[DFT (r2SCAN)] hexagonal manganese iron nickel germanide MnFeNi2Ge2 in No. 187, superlattice with 2/2 periodicity: net magnetic moment μ = 1.09 μ_B/atom
[rev-vdW-DF2] SnSTe, 2D slab, 2L, parallel, top-layer Te over bottom-layer Sn: mean density of states in a window of roughly ±0.2 eV centred on E_F = 0.427 states/eV per atom, interlayer binding energy of the bilayer = 0.316 J m⁻²
[DFT (r2SCAN)] orthorhombic LiLaCdSbAs in No. 47, superlattice with 1/1 periodicity: mean density of states in a window of roughly ±0.4 eV centred on E_F = 0.344 states/eV per atom
[rev-vdW-DF2] FeBr2 (iron(II) bromide), 2D slab, parallel bilayer, Br-on-Br stacking: theoretical E_g = 0.00 eV
[DFT (PBEsol)] trigonal In3PSb2 in No. 156: ΔH_f = -0.07 eV atom⁻¹
[DFT (r2SCAN)] rhombohedral intermetallic TaMoW6 in No. 166, superlattice with 2/2 periodicity: theoretical E_g = 0.00 eV
[DFT (PBE)] monoclinic Cd3ZnS2Se2 in No. 6: m_e* = 0.10 mₑ
[PET-OMAD-S (machine-learned potential)] hexagonal magnesium platinum mercury silicide MgPtHgSi in No. 186: ΔH_f = -0.43 eV atom⁻¹